Simulation summary

compound & symmetry & method & daylight through a 10 nm film [%] & width of hyperbolic range [eV] & mean interband ε2 from 800 to 2500 nm \\
\hline
rhombohedral Sn4Pd5Mg4 & #160 & r2SCAN & 66 & 0.00 & 30 \\